{"compound": "Pb2GeF8", "space_group": "C2/m, no. 12", "method": "r²SCAN", "calculated direct band gap with SOC [eV]": 4.97}
{"compound": "Ti3ReRh2", "space_group": "P4/mmm, no. 123", "method": "r²SCAN", "Ti 3d partial density of states at the Fermi level per eV per Ti atom": 0.62, "Re 5d partial density of states at the Fermi level per eV per Re atom": 0.12, "Rh 4d partial density of states at the Fermi level per eV per Rh atom": 0.53}
{"compound": "NiMnF6", "space_group": "R-3", "method": "r²SCAN+U", "electron mass m* in the basal (ab) plane [m₀]": 5.0, "effective electron mass in the c direction [m₀]": 2.6}
{"compound": "Hf2Sb3Te", "space_group": "Cm, no. 8", "method": "r²SCAN+rVV10", "N(E_F) including spin-orbit coupling [per eV per atom]": 0.39}
{"compound": "Tl2Pb3US6", "space_group": "C2/m, no. 12", "method": "r²SCAN+rVV10", "effective mass of electrons [m₀]": 3.30}
{"compound": "Ag2CuSbTe4", "space_group": "I-42m", "method": "r²SCAN+rVV10", "enthalpy of formation [eV/atom]": 0.0}
{"compound": "Ag3AuF6", "space_group": "P21/c, no. 14", "method": "r²SCAN", "avg. Bader charge (Ag) [e]": 0.80, "avg. Bader charge (Au) [e]": 1.48, "avg. Bader charge (F) [e]": -0.65}
{"compound": "Fe3Al", "space_group": "P63/mmc, no. 194", "method": "r²SCAN", "calculated band gap [eV]": 0.0, "observed": "Fe3Al (Fm-3m): band gap = 0 eV (metallic, no gap)"}
{"compound": "AcSnF7", "space_group": "P21, no. 4", "method": "HSE06", "calculated band gap [eV]": 7.5}
{"compound": "MgF2", "space_group": "I41/amd, no. 141", "method": "r²SCAN", "shear modulus μ [GPa]": 34.2, "elastic modulus [GPa]": 89.7, "lateral contraction ratio ν": 0.31, "crystallographic density D_x [g/cm^3]": 2.88, "bulk modulus [GPa]": 75.8, "universal anisotropy index A^U": 1.6, "observed": "MgF2 (P42/mnm): shear modulus = 53.9 GPa, Young's modulus = 138 GPa (298 K), Poisson's ratio = 0.269; MgF2 (rutile, P42/mnm): bulk modulus = 97.1 GPa (single crystal, 298 K, isothermal, high-pressure X-ray diffraction); MgF2 (sellaite, P42/mnm): density = 3.15 g/cm³ (298 K)"}
{"compound": "Y4O(NO3)(OH)9", "space_group": "P21", "method": "r²SCAN", "distance to the convex hull [meV per atom]": 0.0, "atomisation energy per atom [eV/atom]": 5.01, "crystallographic density D_x [g/cm^3]": 3.57}
{"compound": "InGaSnO5", "space_group": "P2/m, no. 10", "method": "r²SCAN", "avg. Bader charge (In) [e]": 2.00, "avg. Bader charge (Ga) [e]": 1.95, "avg. Bader charge (Sn) [e]": 2.60, "avg. Bader charge (O) [e]": -1.31}
{"compound": "Ta3NbPt", "space_group": "P21/m", "method": "r²SCAN", "cell volume per atom [Å³/atom]": 17}
{"compound": "CmO(OH)", "space_group": "P21/m", "method": "r²SCAN", "cell volume per atom [Å³/atom]": 12}
{"compound": "YPtIn5", "space_group": "P4/mmm, no. 123", "method": "r²SCAN", "dip position in the reflection spectrum [nm]": 440, "dip reflectivity R_dip [%]": 58}
{"compound": "Ca2MgWO6", "space_group": "P21/c, no. 14", "method": "r²SCAN shifted to the HSE06 gap", "refractive index n_c at 589 nm": 2.09, "refractive index n_b at 589 nm": 2.11, "refractive index at 589 nm normal to the bc plane": 2.11}
{"compound": "Bi2SF4", "space_group": "P42/mnm, no. 136", "method": "r²SCAN", "Pugh's ductility index (B/G)": 2.36, "longitudinal wave speed c_L [km s⁻¹]": 4.48, "transverse wave speed c_T [km s⁻¹]": 2.33, "average sound speed v_avg [km s⁻¹]": 2.60, "Debye temperature [K]": 316, "glass limit of κ_lat [W/(m K)]": 0.84}
{"compound": "TlPr(SO4)2", "space_group": "R-3, no. 148", "method": "r²SCAN", "effective mass of electrons [m₀]": 3.00}
{"compound": "Y6CoPt2", "space_group": "P21/c, no. 14", "method": "r²SCAN", "cell volume per atom [Å³/atom]": 26}
{"compound": "YPt3Cu2", "space_group": "P6/mmm, no. 191", "method": "r²SCAN", "absorption cross section per unit volume of a small sphere in water from 400 to 700 nm [μm²/μm³]": 15, "absorption cross section per unit volume of a small sphere in water from 700 to 1350 nm [μm²/μm³]": 4.4}
{"compound": "CaCo2Ga2", "space_group": "P4/nmm, no. 129", "method": "r²SCAN", "calculated band gap [eV]": 0.0}
{"compound": "Ba3In2Ge4", "space_group": "C2/m, no. 12", "method": "r²SCAN", "cell volume per atom [Å³/atom]": 30}
{"compound": "CaGd2O4", "space_group": "Pnma", "method": "r²SCAN", "splitting between the top valence band and the next same-spin band [eV]": 0.00}
{"compound": "MgPt2In", "space_group": "Pmm2, no. 25", "method": "r²SCAN", "worst-axis ρ_0λ [×10⁻¹⁶ Ω m²]": 17.4}
{"compound": "Ni3Pt", "space_group": "Pmm2", "method": "r²SCAN", "average Bader volume per Ni atom [Å³]": 10.6, "average Bader volume per Pt atom [Å³]": 16.2}
{"compound": "BaSrO2", "space_group": "P4/mmm, no. 123", "method": "r²SCAN", "elastic stiffness C11 [GPa]": 142, "elastic stiffness C12 [GPa]": 57.6, "elastic stiffness C13 [GPa]": 48.7, "elastic stiffness C33 [GPa]": 152, "elastic stiffness C44 [GPa]": 42.5, "elastic stiffness C66 [GPa]": 50.5}
{"compound": "RbYbBr3", "space_group": "Pnma, no. 62", "method": "r²SCAN+rVV10", "density-of-states mass of conduction electrons [m₀]": 0.32, "effective density of states for electrons at T = 300 K [cm⁻³]": 4.5e+18, "gap to the next-higher conduction band [eV]": 0.69, "hole DOS mass m_dh [m₀]": 46, "hole effective density of states (Nv) at 300 K [cm⁻³]": 7.8e+21, "energy separation between the two highest valence bands [eV]": 0.00}
{"compound": "Ba2MnScO6", "space_group": "Fm-3m, no. 225", "method": "r²SCAN+U", "enthalpy of formation [eV/atom]": -2.9}
{"compound": "Rb3AmO4", "space_group": "P2/c", "method": "HSE06", "calculated smallest direct band-gap energy E_g,dir [eV]": 2.21}
{"compound": "CsSrCrO4", "space_group": "P21/m, no. 11", "method": "r²SCAN+U", "distance to the convex hull [meV per atom]": 54, "crystallographic density D_x [g/cm^3]": 4.08}
{"compound": "Sc2FeGeSi", "space_group": "C2/m, no. 12", "method": "r²SCAN", "principal EFG component V_zz at the Fe site [×10²¹ V/m²]": 3.62, "quadrupole asymmetry parameter for iron": 0.66, "principal EFG component V_zz at the Ge site [×10²¹ V/m²]": 8.63, "quadrupole asymmetry parameter for germanium": 0.83, "magnitude of the Ge quadrupole coupling constant [MHz]": 40.9, "highest nuclear quadrupole resonance frequency of germanium [MHz]": 6.42}
{"compound": "TaNiRuCu", "space_group": "Pmmm, no. 47", "method": "r²SCAN", "elastic stiffness C44 [GPa]": 134, "elastic stiffness C55 [GPa]": 144, "elastic stiffness C66 [GPa]": 151}